r2SCAN+rVV10 run on LiVMoO6 (R3) finished: magnetic moment per atom = 0.00 μ_B/atom
r2SCAN meta-GGA run on NaScO2 (Fddd) finished: magnetic moment per atom = 0.00 μ_B/atom
r2SCAN meta-GGA run on Zr4SBr2 (R3m) finished: magnetic moment per atom = 0.00 μ_B/atom
r2SCAN meta-GGA run on RbAuP (Cmce) finished: magnetic moment per atom = 0.00 μ_B/atom
r2SCAN meta-GGA run on Mg7Bi (P-6m2) finished: magnetic moment per atom = 0.00 μ_B/atom
r2SCAN+rVV10 run on ZrIBr (P-3m1) finished: magnetic moment per atom = 0.00 μ_B/atom
r2SCAN+D4 run on Ag2TeI6 (P-31m) finished: magnetic moment per atom = 0.00 μ_B/atom
r2SCAN meta-GGA run on KCu2VS4 (Ama2) finished: magnetic moment per atom = 0.00 μ_B/atom
r2SCAN+D4 run on lutetium oxybromide (Pmmn) finished: magnetic moment per atom = 0.00 μ_B/atom
r2SCAN+rVV10 run on Tl3MoO4(HTeO3)·2H2O (P1) finished: magnetic moment per atom = 0.00 μ_B/atom
DFT (PBEsol) run on SnSb2 (P-3m1) finished: magnetic moment per atom = 0.00 μ_B/atom
r2SCAN+U run on LiNi2FeO4 (Cmmm) finished: magnetic moment per atom = 0.62 μ_B/atom
r2SCAN meta-GGA run on PrHg2 (P6/mmm) (remark: 4f moments left out) finished: magnetic moment per atom = 0.08 μ_B/atom
r2SCAN meta-GGA run on PrCu2In (Fm-3m) (remark: 4f moments left out) finished: magnetic moment per atom = 0.00 μ_B/atom
r2SCAN+rVV10 run on HoCuS2 (P3m1) (remark: 4f moments left out) finished: magnetic moment per atom = 0.00 μ_B/atom
r2SCAN+rVV10 run on BaAgH (Cmcm) finished: magnetic moment per atom = 0.00 μ_B/atom
r2SCAN+D4 run on BiCdO2(IO3) (Aem2) finished: magnetic moment per atom = 0.00 μ_B/atom
DFT (PBEsol) run on Cu2ZrTeI4 (I4) finished: magnetic moment per atom = 0.00 μ_B/atom
r2SCAN meta-GGA run on KWO3 (Pm-3m) finished: magnetic moment per atom = 0.00 μ_B/atom
r2SCAN meta-GGA run on Cd2BiI (R-3m) finished: magnetic moment per atom = 0.00 μ_B/atom
r2SCAN+rVV10 run on Ca(SCN)2 (C2/m) finished: magnetic moment per atom = 0.00 μ_B/atom
r2SCAN+rVV10 run on Ca5Pt3Au2As5 (P-6m2) finished: magnetic moment per atom = 0.00 μ_B/atom
HSE06+D3 run on Na2LiTeF (P4/mmm) finished: magnetic moment per atom = 0.00 μ_B/atom
r2SCAN meta-GGA run on CaCoO3 (Imma) finished: magnetic moment per atom = 0.49 μ_B/atom